Crystal  Space group  Functional  Result
C₃₂H₃₂Br₂N₄Pd  P1̄, triclinic  r2SCAN+rVV10  electrons per atom (filled shells, N 2p) 3.6; band centre from the valence band top (filled shells, N 2p) -5.17 eV; electrons per atom (filled shells, H 1s) 0.6; band centre from the valence band top (filled shells, H 1s) -5.60 eV; electrons per atom (filled shells, Pd 4d) 8.8; band centre from the valence band top (filled shells, Pd 4d) -1.76 eV
UO₂(IO₃)₂  P2₁/c, monoclinic  r²SCAN  electrons per atom (filled shells, O 2p) 4.7; band centre from the valence band top (filled shells, O 2p) -2.12 eV
Ag₇Ga₅  C2/m, monoclinic  r²SCAN  electrons per atom (filled shells, Ag 4d) 9.8; band centre from the Fermi level (filled shells, Ag 4d) -5.27 eV; electrons per atom (filled shells, Ga 4s) 1.3; band centre from the Fermi level (filled shells, Ga 4s) -6.09 eV; electrons per atom (filled shells, Ga 4p) 2.3; band centre from the Fermi level (filled shells, Ga 4p) -3.78 eV
La₂MgAu₃Zn₄  P4̄m2, tetragonal  r²SCAN  electrons per atom (filled shells, Zn 3d) 10; band centre from the Fermi level (filled shells, Zn 3d) -7.48 eV
La3Cu2Zn2Si4  Immm  r²SCAN  electrons per atom (filled shells, Zn 3d) 9.9; band centre from the Fermi level (filled shells, Zn 3d) -7.87 eV; electrons per atom (filled shells, Si 3p) 3.3; band centre from the Fermi level (filled shells, Si 3p) -2.79 eV
BaPd₃Si₂  P6/mmm, hexagonal  r²SCAN  electrons per atom (filled shells, Ba 5p) 6.0; band centre from the Fermi level (filled shells, Ba 5p) -13.90 eV; electrons per atom (filled shells, Pd 4d) 9.3; band centre from the Fermi level (filled shells, Pd 4d) -3.83 eV; electrons per atom (filled shells, Si 3p) 3.0; band centre from the Fermi level (filled shells, Si 3p) -3.71 eV
AgAuIn₄  P4/mmm, tetragonal  r²SCAN  electrons per atom (filled shells, Ag 4d) 9.7; band centre from the Fermi level (filled shells, Ag 4d) -5.61 eV; electrons per atom (filled shells, Au 5d) 9.5; band centre from the Fermi level (filled shells, Au 5d) -5.32 eV; electrons per atom (filled shells, In 5s) 1.2; band centre from the Fermi level (filled shells, In 5s) -5.46 eV
Ba2AgZn3Ga4  P-4m2  r²SCAN  electrons per atom (filled shells, Ba 5p) 6.0; band centre from the Fermi level (filled shells, Ba 5p) -13.36 eV; electrons per atom (filled shells, Ag 4d) 9.8; band centre from the Fermi level (filled shells, Ag 4d) -5.08 eV; electrons per atom (filled shells, Zn 3d) 10; band centre from the Fermi level (filled shells, Zn 3d) -7.29 eV
Li₃LaI₆  C2, monoclinic  r2SCAN+rVV10  electrons per atom (filled shells, La 5d) 1.8; electrons per atom (filled shells, La 4f) 0.2; band centre from the valence band top (filled shells, La 4f) -0.74 eV; electrons per atom (filled shells, I 5p) 5.5; band centre from the valence band top (filled shells, I 5p) -1.23 eV
CsRbTeSe3  C2/m  r2SCAN+rVV10  electrons per atom (filled shells, Te 5p) 3.4; electrons per atom (filled shells, Se 4p) 4.8; band centre from the valence band top (filled shells, Se 4p) -1.18 eV
RhPtBi₆  C2/m, monoclinic  r2SCAN+rVV10  electrons per atom (filled shells, Rh 4d) 8.4; band centre from the Fermi level (filled shells, Rh 4d) -2.78 eV; electrons per atom (filled shells, Pt 5d) 9.0; band centre from the Fermi level (filled shells, Pt 5d) -3.91 eV; electrons per atom (filled shells, Bi 6s) 1.8; band centre from the Fermi level (filled shells, Bi 6s) -11.23 eV
C26H26Cl4P2W  P-1  r2SCAN+rVV10  electrons per atom (filled shells, W 5d) 4.5; electrons per atom (filled shells, C 2p) 3.1; electrons per atom (filled shells, P 3p) 2.9; electrons per atom (filled shells, H 1s) 0.7; band centre from the valence band top (filled shells, H 1s) -6.17 eV; electrons per atom (filled shells, Cl 3p) 5.4
La₄IrIn  C2/c, monoclinic  r²SCAN  electrons per atom (filled shells, In 5s) 1.2; band centre from the Fermi level (filled shells, In 5s) -5.35 eV; electrons per atom (filled shells, In 5p) 2.2; band centre from the Fermi level (filled shells, In 5p) -1.22 eV
BiPaMoO6  P-31c  r²SCAN  electrons per atom (filled shells, Pa 5f) 1.5; band centre from the valence band top (filled shells, Pa 5f) -3.81 eV; electrons per atom (filled shells, Mo 4d) 3.8; band centre from the valence band top (filled shells, Mo 4d) -3.93 eV; electrons per atom (filled shells, O 2p) 4.8; band centre from the valence band top (filled shells, O 2p) -4.48 eV
Er₂Rh₃Ge  R3̄m, rhombohedral  r²SCAN  electrons per atom (filled shells, Ge 4p) 2.8; band centre from the Fermi level (filled shells, Ge 4p) -3.95 eV
Sr₃P₂  I4̄2d, tetragonal  r2SCAN+rVV10  electrons per atom (filled shells, P 3p) 4.9; band centre from the valence band top (filled shells, P 3p) -1.12 eV
C₆H₆CoNO₃P  P1̄, triclinic  r2SCAN+rVV10  electrons per atom (filled shells, N 2p) 3.2; band centre from the valence band top (filled shells, N 2p) -5.39 eV; electrons per atom (filled shells, H 1s) 0.6; band centre from the valence band top (filled shells, H 1s) -6.59 eV; electrons per atom (filled shells, Co 3d) 7.2; band centre from the valence band top (filled shells, Co 3d) -1.98 eV
CaPb₂PtO₆  Cmmm, orthorhombic  r²SCAN  electrons per atom (filled shells, O 2p) 5.0; band centre from the Fermi level (filled shells, O 2p) -3.78 eV
NdBi₂O₄I  P4/mmm, tetragonal  r²SCAN  electrons per atom (filled shells, Nd 5d) 1.1; band centre from the valence band top (filled shells, Nd 5d) -3.07 eV; electrons per atom (filled shells, Bi 6s) 1.8; band centre from the valence band top (filled shells, Bi 6s) -8.70 eV; electrons per atom (filled shells, Bi 6p) 1.5; band centre from the valence band top (filled shells, Bi 6p) -3.59 eV
HfZr₃Sb₄  P3m1, trigonal  r²SCAN  electrons per atom (filled shells, Sb 5p) 3.7; band centre from the Fermi level (filled shells, Sb 5p) -3.50 eV
FrPO₂N₂H₄  P4₃2₁2, tetragonal  r²SCAN  electrons per atom (filled shells, P 3p) 1.3; band centre from the valence band top (filled shells, P 3p) -5.32 eV; electrons per atom (filled shells, O 2p) 5.1; band centre from the valence band top (filled shells, O 2p) -2.01 eV; electrons per atom (filled shells, N 2p) 4.4; band centre from the valence band top (filled shells, N 2p) -4.22 eV
FrReF₆  R3̄m, rhombohedral  r²SCAN  electrons per atom (filled shells, Re 5d) 4.0; band centre from the valence band top (filled shells, Re 5d) -5.06 eV; electrons per atom (filled shells, F 2p) 5.5; band centre from the valence band top (filled shells, F 2p) -5.14 eV
MnFeRhSi  F4̄3m, cubic  r²SCAN  electrons per atom (filled shells, Mn 3d) 5.7; band centre from the Fermi level (filled shells, Mn 3d) -2.72 eV; electrons per atom (filled shells, Fe 3d) 7.0; band centre from the Fermi level (filled shells, Fe 3d) -1.84 eV; electrons per atom (filled shells, Rh 4d) 8.4; band centre from the Fermi level (filled shells, Rh 4d) -3.68 eV
Ba₃Mg₂Au₄Zn₂  P3̄m1, trigonal  r²SCAN  electrons per atom (filled shells, Ba 5p) 6.0; band centre from the Fermi level (filled shells, Ba 5p) -14.01 eV; electrons per atom (filled shells, Au 5d) 9.8; band centre from the Fermi level (filled shells, Au 5d) -4.79 eV; electrons per atom (filled shells, Zn 3d) 10; band centre from the Fermi level (filled shells, Zn 3d) -7.57 eV